{"compound": "ordered Hf₀.₅Zr₀.₅O₂", "space_group": "P2₁, monoclinic", "system": "substitutional Rh impurity at the Zr site (Rh_Zr), chemically ordered alloy", "method": "HSE06", "shortest Rh–O separation, defect charge -3 [angstrom]": 2.00, "off-centre displacement of the Rh atom at charge -3 [angstrom]": 0.97, "shortest Rh–O separation, defect charge -5 [angstrom]": 2.05, "off-centre displacement of the Rh atom at charge -5 [angstrom]": 1.27}